[DFT-r2SCAN] Ru2SrGeAs (No. 107), Fe-on-Ru substitution, 1 in 10: lattice constant a = 4.232 Å, lattice constant c = 10.65 Å, mean distance from the doped site to its 4 nearest neighbours = 2.347 Å, change in volume per atom = -0.751 %
[DFT-HSE06] InAgSr (No. 157): density of states within about 0.4 eV of the Fermi level = 0.504 states/eV per atom
[r2SCAN+SOC] (001)-oriented Ti4HfC2N3 surface (No. 12), 19.3 Å film (remark: doubtful: it includes the strain energy of another functional's geometry): surface energy = 2.51 J/m2
[DFT-HSE06] In3Au4Sb (No. 139), neutral Au-site vacancy (next to 5 In and 1 Sb), 32-atom cell (remark: doubtful): density of states within about 0.4 eV of the Fermi level = 0.301 states/eV per atom
[DFT (LDA)] MnPt3O8 (R-3m) (remark: not the ground state): magnetic moment = 0.25 μB/atom
[r2SCAN+SOC] HfTi3Al2C2 (P3m1), neutral C interstitial, 32-atom cell, from the pure elements: formation energy = 1.00 eV
[DFT-r2SCAN] In7CrNi8 (No. 227), far pair (remark: doubtful): interaction energy of the pair (negative for attraction) = 0.012 eV
[r2SCAN+D3(BJ)-ATM] Ga3CuIr4La2 (No. 115): density of states within about 0.4 eV of the Fermi level = 0.426 states/eV per atom
[DFT (LDA)] (100)-oriented Pt2BaAs2 surface (No. 139), 4.5 Å film: work function = 3.52 eV
[mBEEF] Sn2AuCo3, (10-10) film, about 11 Å thick (on the ordered crystal's own axes), with Bi for the outermost Sn: magnetic moment = 0.71 μB/atom
[DFT-HSE06] PdAg4Sn, (100) film, about 9 Å thick (on the ordered crystal's own axes), with Au for the outermost Ag (remark: doubtful): density of states within about 0.2 eV of the Fermi level = 0.199 states/eV per atom
[r2SCAN+D3(BJ)] VRh3 (Pm-3m), (111) surface, 4.3 Å film: surface energy = 2.84 J/m2
[DFT (LDA)] Co8Nb2TaTi (No. 115), W-on-Nb substitution, 1 in 4 (remark: doubtful): net spin moment of the cell = 0.009 μB
[DFT-r2SCAN] PdRuWSi3 (No. 25): volume = 16.0 Å³/atom
[DFT-HSE06] (11-20)-oriented CoFe2 surface (No. 187), 3.6 Å film (remark: doubtful: the cells may differ in a second way, such as a distortion that only some of them made, so their differences needn't come from the stated change): magnetic moment = 2.70 μB/atom
[DFT-PBEsol] Pd6S (No. 163), Sn-on-Pd substitution, 1 in 36: density of states within about 0.4 eV of the Fermi level = 0.608 states/eV per atom